Calculations on tetragonal MoGa2Al (#139) with DFT (LDA) yield a DOS within ~0.2 eV of EF of 0.862 states/eV per atom and an average vF of 3.043 10⁵ m/s.

Calculations on hexagonal TiC (#187) with DFT-r2SCAN yield a DOS within ~0.2 eV of EF of 0.177 states/eV per atom and an average vF of 2.857 10⁵ m/s.

Calculations on tetragonal BaSc2As2 (#139) with OFR2 yield a DOS within ~0.2 eV of EF of 0.977 states/eV per atom.

With TPSS, we obtain for rhombohedral BaPdAgCd (#160) a DOS within ~0.2 eV of EF of 0.453 states/eV per atom and an average vF of 6.091 10⁵ m/s.

With DFT-HSE06, we obtain for tetragonal Pt3Ni2Au (#123) a DOS within ~0.2 eV of EF of 0.358 states/eV per atom, a spin polarization around the Fermi energy of -26.97 % and a maximum local spin moment of 1.331 Bohr magnetons.

With DFT-PBEsol, we obtain for Heusler Rh2CuSn a DOS within ~0.2 eV of EF of 0.400 states/eV per atom, an average vF of 5.126 10⁵ m/s, a direction-averaged Drude plasma frequency of 4.997 eV and a ⟨ρλ⟩ (orientational average) of 13.40 10⁻¹⁶ Ω m².

Calculations on BaY2O2 (I4/mmm) with DFT-r2SCAN yield a DOS within ~0.2 eV of EF of 0.512 states/eV per atom, a direction-averaged Drude plasma frequency of 1.898 eV, an in-plane Drude plasma frequency of 2.120 eV, an unscreened plasma frequency along c of 1.349 eV, a ⟨ρλ⟩ (orientational average) of 39.39 10⁻¹⁶ Ω m² and an in-plane ρλ product of 32.01 10⁻¹⁶ Ω m².

Calculations on rhombohedral Sn2ScSbS5 (#160) with DFT (LDA) yield a DOS within ~0.2 eV of EF of 0.221 states/eV per atom.

Calculations on orthorhombic Mo2Al (#63) with DFT-HSE06 yield a DOS within ~0.2 eV of EF of 0.395 states/eV per atom, an arithmetic mean of the Voigt and Reuss shear moduli of 89.03 GPa, an isotropic Young's modulus in the Voigt–Reuss–Hill (VRH) scheme of 235.2 GPa, a polycrystalline Poisson's ratio ν (Hill average) of 0.321, a speed of sound (longitudinal, polycrystalline) of 6.507 km s⁻¹ and an isotropic aggregate VS of 3.343 km s⁻¹.

Calculations on monoclinic AuInSn (#10) with optB86b-vdW yield a DOS within ~0.2 eV of EF of 0.372 states/eV per atom.

Calculations on HfTeSe (C2/m) (at 4 GPa) with HSE06+D3(BJ) yield a DOS within ~0.2 eV of EF of 0.095 states/eV per atom.

Calculations on monoclinic CaAl3Ge (#8) with DFT-HSE06 yield a DOS within ~0.2 eV of EF of 0.414 states/eV per atom.

Calculations on Ti3Se2S4 (C2/m) with rVV10 yield a DOS within ~0.2 eV of EF of 0.212 states/eV per atom.

With DFT (LDA), we obtain for Hf2Ta2C3 (I4/mmm) a DOS within ~0.2 eV of EF of 0.564 states/eV per atom.

Calculations on CaCo2Si2N (I4/mmm) with DFT-HSE06 yield a DOS within ~0.2 eV of EF of 0.446 states/eV per atom, an arithmetic mean of the Voigt and Reuss shear moduli of 53.84 GPa, an isotropic Young's modulus in the Voigt–Reuss–Hill (VRH) scheme of 144.9 GPa, a C11 of 173.0 GPa, a C12 of 125.3 GPa and a C13 of 147.9 GPa.

Calculations on trigonal SrMgCu2Ga2 (#164) (at the lattice parameters of SrMgAu2Ga2) with r2SCAN+SOC yield a DOS within ~0.2 eV of EF of 0.351 states/eV per atom.

Calculations on Zr2TaN3 (Immm) (on the lattice of Zr2VN3) with DFT-r2SCAN yield a DOS within ~0.2 eV of EF of 0.340 states/eV per atom.

Calculations on hexagonal LaAlGe (#191) (at the lattice parameters of LaGaGe) with vdW-DF-C09 yield a DOS within ~0.2 eV of EF of 0.298 states/eV per atom.

Calculations on A15 V3Ga (under biaxial strain of +3% in the (001) plane) with DFT-PBEsol yield a DOS within ~0.2 eV of EF of 1.514 states/eV per atom and an average in-plane stress (tensile positive) of 6.256 GPa.

Calculations on hexagonal Ti2ZrAl6 (#191) with revTPSS yield a DOS within ~0.2 eV of EF of 0.747 states/eV per atom.

With TM, we obtain for tetragonal TaPd6Al (#123) a DOS within ~0.2 eV of EF of 0.138 states/eV per atom.

With DFT-PBEsol, we obtain for tetragonal TaCo2Ni (#123) a DOS within ~0.2 eV of EF of 0.632 states/eV per atom, an average vF of 2.394 10⁵ m/s, a spin polarization around the Fermi energy of -51.93 %, an arithmetic mean of the Voigt and Reuss shear moduli of 139.4 GPa, an isotropic Young's modulus in the Voigt–Reuss–Hill (VRH) scheme of 355.0 GPa and a C11 of 402.5 GPa.

With SCAN, we obtain for tetragonal MgZrZn (#129) (under biaxial strain of +2.4% in the (001) plane) a DOS within ~0.2 eV of EF of 0.679 states/eV per atom.

Calculations on tetragonal RuCo2Al3 (#123) with AM05 yield a DOS within ~0.2 eV of EF of 0.437 states/eV per atom.

With rev-vdW-DF2, we obtain for AgTi4SnC2 (P-6m2) a DOS within ~0.2 eV of EF of 0.629 states/eV per atom.

Calculations on cubic MgHf3N (#221) with vdW-DF yield a DOS within ~0.2 eV of EF of 0.556 states/eV per atom.

With DFT (LDA), we obtain for rhombohedral CaCu4As2 (#166) (+4.5% [0001]/[1-100] shear strain) a DOS within ~0.2 eV of EF of 0.207 states/eV per atom, a strain energy per atom of 2.701 meV per atom and a shearing stress (τ) of 1.239 GPa.

Calculations on trigonal NbWSSe3 (#156) (under biaxial strain of -1.6% in the (0001) plane) with GFN1-xTB (tight binding) (remark: doubtful: it relaxed to a cell whose proportions differ from the given one's by over 8%) yield a DOS within ~0.2 eV of EF of 0.799 states/eV per atom, a strain energy per atom of 4.731 meV per atom and an average in-plane stress (tensile positive) of -2.696 GPa.

Calculations on Ti4AuSnC2 (P-6m2) with DFT-HSE06 yield a DOS within ~0.2 eV of EF of 0.407 states/eV per atom.

With r2SCAN+rVV10, we obtain for cubic MoNi2 (#227) (at the lattice parameters of NbNi2) a DOS within ~0.2 eV of EF of 1.231 states/eV per atom, a spin polarization around the Fermi energy of -17.48 % and a maximum local spin moment of 0.653 Bohr magnetons.

Calculations on tetragonal LaPdZnPb2 (#119) with OFR2 yield a DOS within ~0.2 eV of EF of 0.294 states/eV per atom.

With r2SCAN-L, we obtain for PdSiTe (F-43m) (on the lattice of PdGeTe) a DOS within ~0.2 eV of EF of 0.206 states/eV per atom and an average vF of 4.710 10⁵ m/s.